Computed values

We ran PBEsol on HSE06 geometries on the gallium–hydrogen complex (Ga_{Mg}–H_{i}) in rock-salt magnesia (charge +1, spin 1/2, about C4v symmetry, nucleus: Mg with 6 O at 1.93 to 2.12 Å, 2.97 Å from the atom with the most spin) (remark: this charge is never the stable one; the isotropic part lacks core polarization) and found that its ²⁵Mg Fermi contact term a_iso is -9.17 MHz and its ²⁵Mg axial hyperfine parameter b (A∥ = a + 2b) is -0.63 MHz.